CSi6 [R3m, #160], V_Si⁰ center (site 10 of 12), 42-atom simulation cell; GFN1-xTB (tight binding); DOS within ~0.4 eV of EF 0.262 states/eV per atom
Co4IrRu2 [Cm, #8]; MVS; DOS within ~0.4 eV of EF 1.092 states/eV per atom; spin polarization P close to the Fermi level -35.80 %; largest single-site spin moment (m_max) 1.966 μB
SSc12Se15Y2 [P-4m2, #115]; vdW-DF3-opt2; DOS within ~0.4 eV of EF 0.462 states/eV per atom
IrAl3 [P63/mmc]; BEEF-vdW; DOS within ~0.4 eV of EF 0.228 states/eV per atom